Simulation summary

Crystal & Symmetry & Case & Theory & Remark & Result \\
\hline
amorphous oxide with a metal composition of In:Ga:Zn = 5:1:6 & - & O atom (neighbours Ga at 1.84 Å (which has 5 O), Zn at 1.99 Å (5 O), Zn at 2.06 Å (5 O), In at 2.11 Å (5 O)), defect-free, quenched sample 5, 1 eV broadening, energy scale calibrated to ZnO's measured peak & r2SCAN with a full core hole & such values missed their lab check; a learned potential made the glass & X-ray absorption onset E$_{onset}$ at the O K edge (0.25 Mb criterion) 532.32 eV; O K-edge absorption centroid position in the 528–548 eV window 538.98 eV; O K-edge NEXAFS peak position (1st of 3) 535.8 eV; O K-edge absorption peak energy (2nd of 3 peaks) 540.5 eV; O K-edge absorption peak energy (3rd of 3 peaks) 542.5 eV \\
rutile TiO2 & P42/mnm & Os on Ti's site, charge +2, spin 1, about C2h symmetry, nucleus: Ti with 6 O at 1.90 to 2.10 Å, 3.65 Å from the atom with the most spin, mean of 2 alike & PBEsol on HSE06 geometries & - & integrated spin magnetization in the atom's Voronoi volume 0.017 electrons \\
fluorinated silicate glass (SiOF) containing 7 at.% F (Si$_{36}$F$_{8}$O$_{68}$ cell) & - & reaction Si-O + HBr → Si-Br + H-O of one molecule with one Si-O bond, mean over 3 typical bonds & rev-vdW-DF2 on r2SCAN+rVV10 geometries & barely checked against measurements; the glass is a bond-switching model; probably about 0.2 eV too low, to judge by coupled cluster on molecules; at some sites the attacked bond doesn't fully break & TS energy (relative to the isolated molecule and bare glass) 1.62 eV; E$_{act}$ with respect to the molecule's most favorable state next to the bond 1.84 eV \\
wurtzite aluminum nitride & - & Ir replacing Al ($\mathrm{Ir_{Al}}$), charge -2, spin 1, about C3v symmetry, nucleus: Al with 4 N at 1.87 to 1.90 Å, 5.16 Å from the atom with the most spin, mean of 6 alike & HSE06 & the isotropic part lacks core polarization & isotropic component of the aluminum-27 hyperfine interaction 1.31 MHz; axial part b of the aluminum-27 hyperfine interaction (A∥ = A$_{iso}$ + 2b) 0.23 MHz \\
uncovered GaN(10-10) & - & band of the Hf-Cl stretch of Cl bonded to Hf (one mode per cell) at the reacting site after the step HfCl4 → HfCl3* + Cl*, 1.0 nm² cell & rev-vdW-DF2 & the product may have lower forms; less sure, as it couples to atoms that were held & vibrational frequency in the harmonic approximation 385 cm^-1 \\
cubic diamond (carbon) & - & S–H defect pair ($\mathrm{S_{C}}$–$\mathrm{H_{i}}$), net spin 1 μB at charge 0 and 0 μB at charge -1 & r2SCAN & one charge would lose its carrier to a band; such barriers missed their lab check, and real ones can be far lower & classical activation energy for electron capture at charge 0, from the CC diagram 0.19 eV; Marcus electron-capture barrier, q = 0 0.19 eV \\
Ga$_{2}$O$_{3}$ in the amorphous phase & - & O atom (bonded to 3 Ga; 3.90 Å from the defect) at interstitial H (charge -1; as a hydroxyl; nearest metals Ga at 2.3 Å, Ga at 2.5 Å, Ga at 2.7 Å, Ga at 2.8 Å and Ga at 3.0 Å) & HSE06 on r2SCAN geometries & such values missed their lab check; a learned potential made the glass; metals trap two of the electrons; includes a lasting rearrangement of the glass & electric quadrupole coupling constant C_Q of the O-17 nucleus 5.86 MHz \\
amorphous oxide with a metal composition of In:Ga:Zn = 1:1:2 & - & O atom (of those within 4 Å) whose 1s level changes most at an O vacancy (charge +2) & r2SCAN with half a core hole & such values missed their lab check; a learned potential made the glass; some sites aren't minima in HSE06; most sites include a lasting rearrangement of the glass & ΔE$_{onset}$ at the O K absorption edge (same atom, with defect minus without), mean over the 3 sites with 2 In + 2 Zn coordination 0.08 eV; O K-edge XAS onset shift versus the same atom in the defect-free cell, averaged over 3 sites with 1 In, 1 Ga and 1 Zn neighbours -0.40 eV; O K-edge XAS onset shift versus the same atom in the defect-free cell, averaged over 5 sites with 1 In, 1 Ga and 2 Zn neighbours -0.36 eV; 35-site average of the O K-edge NEXAFS centroid shift with respect to the same atom in the defect-free cell -0.09 eV; O K-edge absorption centroid shift relative to the same atom without the defect, minimum over 35 sites -0.73 eV; highest value over 35 sites of the oxygen K-edge X-ray absorption centroid shift, referenced to the same atom without the defect 0.66 eV \\
ordered In$_{0.25}$Al$_{0.75}$P & P-43m, No. 215 & Pd interstitial ($\mathrm{Pd_{i}}$), an ordered alloy & HSE06 & a lower state may be missing; less sure for a partly filled d or f shell; the host's gap may be too narrow; this method missed its lab check & donor level (0/+) above E$_{v}$ 0.16 eV; donor level (0/+) below E$_{c}$ 2.25 eV \\
α-aluminum oxide & - & Li replacing Al ($\mathrm{Li_{Al}}$), charge -1, spin 1/2, about C1 symmetry, nucleus: Al with 6 O at 1.83 to 1.97 Å, 1.87 Å from the atom with the most spin & PBEsol on HSE06 geometries & - & aluminum-27 nuclear quadrupole coupling eQV_zz/h -2.27 MHz; integrated spin magnetization in the atom's Voronoi volume -0.004 electrons \\
SiO$_{2}$(0001) α-quartz surface bearing 9.7 F atoms per square nanometre, after each of 2.1 O atoms per square nanometre was swapped for 2 F atoms & - & 1.44 nm² cell & r2SCAN+rVV10 & - & Q$_{Bader}$ (mean) of added F bound to 1 Si -0.86 e; mean bonded F-Si interatomic distance, added F attached to 1 Si 1.570 angstrom \\
clean (100) surface of TiN & - & surface Ti atom (bonded to 5 N, and to Cl of the adsorbate; level with the adsorbate-free surface's top heavy atom) beside reacted SiH3Cl (split into SiH3 (on N and Ti) and Cl (on Ti)), coverage 0.86 per nm² & r2SCAN ΔSCF on r2SCAN+rVV10 geometries & its lab check passed, but had no case like this; other products may be lower & Ti 2p3/2 core-level shift with respect to the substrate line 0.19 eV; initial-state component of the Ti 2p3/2 binding energy shift with respect to the substrate line 0.32 eV; final-state contribution to the Ti 2p3/2 core-level shift relative to the substrate peak -0.13 eV \\
Sb(NCO)$_{2}$⁺ + NCO + 2e⁻ channel in electron ionization of gas-phase Sb(NCO)$_{3}$ & - & - & PBE0-D3(BJ)//ωB97X-D3(BJ) & not checked against measurements & thermochemical threshold at 0 K 11.33 eV \\
O vacancy near the SiO$_{2}$/strained-Si$_{0.5}$Ge$_{0.5}$(001) interface, strain set by Si & - & 2.0 Å into the amorphous SiO2 from interface 1, total charge 0, reaction: Si-Si + HF → Si-F + H-Si & r2SCAN & one path at one site in one model; an end point may not be fully relaxed; not checked against measurements & initial-state energy relative to the isolated neutral site and gas-phase HF -0.21 eV \\
anatase TiO$_{2}$ (I41/amd) with Si at 3.12% of the Ti positions and a dopant density of 9.1 × 10²⁰ /cm³ & - & periodic array of neutral dopants, at the undoped r2SCAN lattice, no spin-orbit coupling & LAK on r2SCAN geometries & the same calculation in HSE06 missed its lab check; other states lie between the host-like edges & calculated doping-induced change in the separation of the host-like conduction and valence band edges 0.011 eV \\
otherwise H-covered Ge(001)-2×1 & - & reaction CH3* + H* → CH4(g) (recombinative desorption) at facing atoms of two dimer rows (Ge-CH3 and Ge-H), 2.56 nm² cell & transition-state theory on r2SCAN+rVV10 & this method missed its lab check on barriers & base-10 logarithm of the barrier-crossing rate constant in s⁻¹ at 300 °C -6.4; base-10 logarithm of the barrier-crossing rate constant in s⁻¹ at 400 °C -3.5; base-10 logarithm of the barrier-crossing rate constant in s⁻¹ at 500 °C -1.3 \\